Computed values

With r²SCAN with HSE06 band edges, we obtain for a missing S atom in AgCuAl2S4 (space group #121) a (0/2+) thermodynamic transition level above the valence band edge of 0.35 eV, a (0/2+) thermodynamic transition level below the conduction band edge of 2.23 eV, a (-/0) thermodynamic transition level above the valence band edge of 1.74 eV, a (-/0) thermodynamic transition level below the conduction band edge of 0.84 eV, a (2-/-) thermodynamic transition level above the valence band edge of 2.51 eV and a (2-/-) thermodynamic transition level below the conduction band edge of 0.06 eV.

Calculations on the (01-12) surface plane of niobium gallium carbide (Nb2GaC) (space group #160) (Nb termination above C, Nb and Ga) with r²SCAN yield a work function Φ of 3.62 eV.

Calculations on a BaAg2SnTeSe3(-111) slab (space group #1) (Se termination above Se and AgSn, from the bulk band edges) with HSE yield an ionisation energy of 4.89 eV.

Calculations on RhSbSe4 (space group #12) with r²SCAN+rVV10 yield a χ (monolayer) of 4.96 eV, a layer height h from lowest to highest nucleus of 3.01 Å, a lattice strain on going from bulk to free-standing monolayer of -0.3 %, a repeat distance per layer in the bulk of 5.86 Å and a minimum interatomic separation between neighbouring layers of 3.68 Å.

With r²SCAN+rVV10 with HSE06 band edges, we obtain for substitutional O on the As site in CaAl2Si2-type BaMg2As2 (space group #164) a (0/+) thermodynamic transition level above the valence band edge of 1.44 eV and a (0/+) thermodynamic transition level below the conduction band edge of 0.23 eV.

With r²SCAN+rVV10, we obtain for a chemically disordered alloy of HfxTi1−xSe2 (x = 0.259) (space group #164) a mean nearest-neighbour Hf–Se distance of 2.64 Å and a mean nearest-neighbour Ti–Se distance of 2.56 Å.

With r²SCAN, we obtain for a Sr4Ca3Sn3N2(021) slab (space group #65) (Sr termination above CaN and, on the other side, Sr termination above Sn) an avg. surface energy γs of 0.75 J/m^2 and an average isotropic surface stress (positive = tensile) of 0.6 N/m.

Calculations on an isolated P impurity in Hf5Ge3 (space group #193) with r²SCAN (remark: it replaces Ge; with a chemical potential of -1.13 eV for the replaced atom) yield an enthalpy of dissolution of the solute from its elemental form of -1.95 eV.

With r²SCAN with HSE06 band edges, we obtain for substitutional F on the O site in Ba2TiSnO6 (space group #225) (remark: further charges may be stable) a (0/+) thermodynamic transition level above the valence band edge of 3.61 eV and a (0/+) thermodynamic transition level below the conduction band edge of 0.87 eV.

Calculations on interstitial H in wolframite-type ScTaO4 (space group P2/c) (in the growth that favours it most) with r²SCAN with HSE06 band edges (remark: further charges may be stable) yield a formation energy with the Fermi level at midgap of 0.54 eV.

With r²SCAN with HSE06 band edges, we obtain for Zn vacancy in Zn2BeO3 (space group Imm2) (in the growth that favours it most) a defect formation energy at the valence band maximum (q = +2) of 3.01 eV, a defect formation energy at the valence band maximum (q = -1) of 4.80 eV and a defect formation energy at the valence band maximum (q = -2) of 6.56 eV.

Calculations on the (100) surface of C3H6KO7P (space group P212121) (ending in KHO (out of KHO2) over HO, HO (out of HC2O), half a plane of O, P, 2 C (out of HC2O), O, H, O (out of KHO2) and H2C) with r²SCAN+rVV10 yield a height of occupied surface states above the valence-band maximum (VBM) of 0.18 eV and a half the trace of the surface stress tensor (tensile positive) of -0.1 N/m.